First-principles data

| formula | space group | case | method | remark | result |
|---|---|---|---|---|---|
| Cr(CO)6 adsorbed on amorphous HfO2 with 6.7 OH per nm² | - | coverage 0.84 per nm², intact | ωB97M-V//r²SCAN+rVV10 | not checked against measurements; one small patch, and a learned potential made the glass | E_ad (negative values indicate attraction to the surface) -0.80 eV |
| single interstitial Ga atom in a-SiBCN:H with 8% H | - | for q = +1, averaged over cells with only the lowest-energy site of each counted | r²SCAN | this method missed its lab check; the glass is a bond-switching model; the guest binds to a flaw of the glass in some cells | shortest interatomic distance from Ga 1.96 Å |
| amorphous InGaZnO_x (In/Ga/Zn molar ratio 4/1/1) | - | O atom (bonded to 2 Ga and 1 Zn at 1.81 to 1.95 Å), pristine structure from quench run 2 | HSE06 on r²SCAN geometries | such values missed their lab check; a learned potential made the glass | ¹⁷O quadrupole coupling constant (C_Q) 5.56 MHz |
| gas-phase reaction AsH2(tBu) + H2O → AsH(tBu)(OH) + H2 | - | - | ωB97M(2)//PBE0-D3(BJ) | not checked against measurements | molar enthalpy of reaction, Δ_rH_m, at 298 K 24.4 kJ/mol |
| amorphous InGaZnO_x (In/Ga/Zn molar ratio 3/1/1) | - | O atom (bonded to 2 In and 1 Ga; 3.39 Å from the defect) at interstitial H (charge -1; as a hydroxyl; nearest metals In at 2.7 Å, In at 2.7 Å, In at 2.9 Å, In at 3.0 Å and Ga at 3.0 Å) | r²SCAN | not checked against measurements; a learned potential made the glass; metals trap two of the electrons, and in HSE06 such forms are almost never as stable as charge +1; without the cell's charged background, about 0.2 eV higher per unit of positive charge; with the core hole its sign may differ | initial-state ΔBE(O 1s) vs. the O mean in the defect-free film 0.10 eV; initial-state O 1s core-level shift (CLS) from the same atom's binding energy in the pristine structure 0.04 eV |
| stepped Si(001)-(2×1) with rebonded SB steps, H-terminated except at the reaction site | - | reaction Si3H8(g) → Si2H5* + SiH3* (dissociative adsorption) at two neighbouring rebonded atoms at a step's foot (bare Si and bare Si), periodic surface cell, 4.73 nm² | transition-state theory on r²SCAN+rVV10 | this method missed its lab check on barriers; a barrierless path may exist | log10 of the rate constant in s⁻¹ from the adsorbed state at 800 °C 11.1; log10 of the rate constant in s⁻¹ from the adsorbed state at 1000 °C 11.2 |
| an isolated pair of neutral O and Fe atoms | - | lowest electronic state found, spin-unrestricted | scalar-relativistic Hartree-Fock | unlike r2SCAN's | net number of unpaired spins at a separation of 0.45 Å 4; net number of unpaired spins at a separation of 0.9 Å 2; net number of unpaired spins at a separation of 1 Å 4 |
| the reaction Ir(CH2CHCH2)(CO)3* → Ir(CH2CHCH2)(CO)2* + CO* on Si-terminated IrSi(011) (axes b < a < c) | - | - | optB88-vdW//rev-vdW-DF2 | the same calculation in rev-vdW-DF2 missed its lab check | activation energy from the adsorbed reactant 0.11 eV; transition-state energy referenced to the vapor-phase reactant -2.71 eV |
| am-InGaZnO₄ | - | O atom (bonded to 1 In, 1 Ga and 1 Zn; to 2 In, 1 Ga and 1 Zn without the defect; 2.99 Å from the defect) at interstitial H (charge -1; as a hydroxyl; nearest metals Ga at 2.3 Å, Ga at 2.5 Å, Zn at 2.8 Å, In at 2.9 Å and In at 3.0 Å) | r²SCAN | not checked against measurements; a learned potential made the glass; it may ionize in a larger cell; metals trap two of the electrons, and in HSE06 such forms are almost never as stable as charge +1; includes a lasting rearrangement of the glass; without the cell's charged background, about 0.2 eV higher per unit of positive charge; with the core hole its sign may differ | initial-state ΔBE(O 1s) vs. the O mean in the defect-free film -0.23 eV; initial-state O 1s core-level shift (CLS) from the same atom's binding energy in the pristine structure -0.77 eV |
| NH₂/NH-terminated amorphous Si₃N₄ (4.3 NH₂/nm², 4.3 NH/nm²) | - | reaction N-H* + Mo(PhEt)2 → N-Mo(PhEt)(PhEt·H)* (Mo(PhEt)2 = bis(ethylbenzene)molybdenum), simulation cell cross-section 1.16 nm² | rev-vdW-DF2//r²SCAN+rVV10 | r2SCAN+rVV10 missed its lab check on barriers; a lower path may exist; a structure isn't fully relaxed; its edge-sharing tetrahedra may be unusually reactive; one patch of a glass that a learned potential made; the slab has a lower form | apparent barrier (transition state vs. separated reactants) 0.99 eV |
| gas-phase reaction PCl2(OtBu) → PCl2 + OtBu | - | - | a collision-limit estimate on ωB97M-V//PBE0-D3(BJ) | not checked against measurements | common logarithm of an upper bound on the high-pressure-limit rate constant in s⁻¹ at 200 °C -20.2; common logarithm of an upper bound on the high-pressure-limit rate constant in s⁻¹ at 300 °C -13.2; common logarithm of an upper bound on the high-pressure-limit rate constant in s⁻¹ at 400 °C -8.4 |
| splitting of GeCl₃(NH₂)⁺ in vacuum into neutral GeCl₃ and the NH₂ cation | - | - | ωB97M-V//ωB97X-D3(BJ) | not checked against measurements | 0 K dissociation energy 4.72 eV |
| Ta₂N | P-3m1, #164 | randomly placed Mo atoms on Ta sites, 18% of Ta sites, equivalent to 12.1 per 100 total lattice sites | r²SCAN on PBEsol geometries | a cell changed shape, which a film might not allow | rough proportion of the projected density of states (PDOS) at the Fermi energy due to tantalum 69 %; rough proportion of the projected density of states (PDOS) at the Fermi energy due to nitrogen 7 %; rough proportion of the projected density of states (PDOS) at the Fermi energy due to molybdenum 25 % |
| SiClI₃ on Ni-terminated δ-Ni₂Si(100), indexed with b < a < c | - | - | rev-vdW-DF2 | this method missed its lab check on binding energies; some starts fell apart, so it may be short-lived | harmonic ΔG_ads at 200 °C, 10 Pa -0.52 eV; harmonic ΔG_ads at 300 °C, 10 Pa -0.25 eV; harmonic ΔG_ads at 400 °C, 10 Pa 0.02 eV |
| gaseous tetrakis(dimethylamido)zirconium (Zr(NMe2)4) | - | N atom (bonded to 2 C and Zr; one of 4 alike), isolated gas-phase molecule | r²SCAN ΔSCF on r²SCAN+rVV10 geometries | its lab check passed, but lacked some of these elements | E_B(N 1s) (E_vac = 0, calibrated to one experimental line) 402.84 eV; XPS chemical shift of N 1s vs. N bonded to 3 H in NH₃(g) -2.68 eV; initial-state component of the N 1s binding energy shift with respect to N coordinated by 3 H atoms in gaseous NH₃ -0.39 eV; screening contribution to the N 1s binding energy shift with respect to N bound to 3 H atoms in gaseous NH₃ -2.29 eV |
| interstitial H in non-crystalline In-Zn oxide of metal ratio In:Zn = 1:5 | - | q = -1, O–H group with O–Zn = 1.91, 1.94, 2.13 Å and H···O = 3.08 Å to the next O | r²SCAN | a learned potential made the glass; this method's wavenumbers just missed their lab check | harmonic O–H stretch wavenumber 3010 cm-1; oxygen–hydrogen bond length 0.994 Å; QTAIM charge of H 0.50 e |
| amorphous Ta2O5 with 4.7 OH per nm² | - | reaction O-H* + MoO2Cl2 → O-MoOCl2(OH)* at a full inhibitor layer of acetic acid (bound by AcOH + OH* → C2H3O2* + H2O; 3.9 per nm²), less one molecule per cell,, 1.27 nm² cell | ωB97M-V//r²SCAN+rVV10 | not checked against measurements; from a constrained structure, not a true saddle; one patch of a glass that a learned potential made; the slab has a lower form | apparent barrier (transition state vs. separated reactants) -0.08 eV; energy barrier with respect to the adsorbed state 1.73 eV; shift of the transition-state energy by the inhibitor, inhibited less uninhibited surface, each at its best site 1.28 eV |
| bare RuAl(110) | - | surface Ru atom (bonded to 6 Al and 4 Ru, and to 2 C of the adsorbate; 0.2 Å above the adsorbate-free surface's top heavy atom; one of 2 alike) beside intact adsorbed (benzene)(1,3-cyclohexadiene)ruthenium, coverage 1.00 per nm² | PBEsol ΔSCF on r²SCAN+rVV10 geometries | its lab check passed, but had no case like this; partly dissociated, with a bond stretched by over 18%; its calibration, in a metal, may not carry over; at best metastable, as a reacted form is lower | Ru 3d5/2 core-level binding energy relative to E_F (calibrated against one experimental peak) 279.15 eV |
| clean (0001) face of α-phase Al₂O₃ | - | band of the C-H stretch of CH3 bonded to N (the 2nd highest in wavenumber of 3 such; 2 modes per cell) at the reacting site after the step SiMe3(NMe2) → SiMe3* + NMe2*, supercell cross-section 1.4 nm² | GGA-PBEsol | such values missed their lab check in r2SCAN+rVV10; the product may have lower forms | intensity-weighted centroid of the harmonic frequencies 2853 cm-1 |
| gaseous Fe(OH)2⁺ | - | cation of: dihydroxoiron | ωB97M-V//ωB97X-D3(BJ) | - | GS spin multiplicity 6 |
| clean Si(001)-(2×1) | - | reaction Si3H8(g) → SiH(SiH3)2* + H* (dissociative adsorption) at the two atoms of one dimer (bare Ge and bare Ge), periodic surface cell, 2.36 nm² | r²SCAN+rVV10 | not checked against measurements | adsorption energy before reaction (negative if bound) -0.76 eV; reaction energy relative to the separated reactants -2.19 eV |
| cubic BAs | F-43m | interstitial Cu, charge +1, no free-carrier scattering | r²SCAN + T-matrix and Boltzmann transport | this method missed its lab check on dopants that give free carriers | phononic thermal conductivity at 300 K with 1 × 10¹⁷ defects per cubic centimeter 1430 W m⁻¹ K⁻¹; κ_lat(300 K) at a defect concentration of 1×10¹⁸ cm⁻³ 1240 W m⁻¹ K⁻¹; κ_L at 300 K with 1 × 10¹⁹ defects/cm³ 599 W m⁻¹ K⁻¹; lattice thermal conductivity at 300 K for a defect concentration of 1 × 10²⁰ cm⁻³ 161 W m⁻¹ K⁻¹; lattice thermal conductivity κ_L (300 K, 1e21 defects/cm³) 54.7 W m⁻¹ K⁻¹ |
| slab model of the monoclinic Hf₀.₅Zr₀.₅O₂ (010) surface (P21/c, free-standing, 6 cation layers) | - | Hf/Zr alternating plane by plane, ε_xx = ε_yy = -3%, unpassivated | one-shot HSE06 on r²SCAN+rVV10 orbitals and geometries | this method missed its lab check; the k-mesh can miss a band edge | ionisation energy from the bulk band edge (face with the higher vacuum level) 9.11 eV; ionization energy (IE) from the bulk VBM to the lower of the two faces' vacuum levels 9.07 eV |
| low quartz (SiO₂) | - | Fᵢ–B_Si pair, q = -1, point group C1 | r²SCAN | - | ⟨d(B–O)⟩ over 3 O neighbors of the defect B 1.365 Å; bond length r(F–Si) in the defect centre 1.638 Å; net μ_spin 1 Bohr magnetons |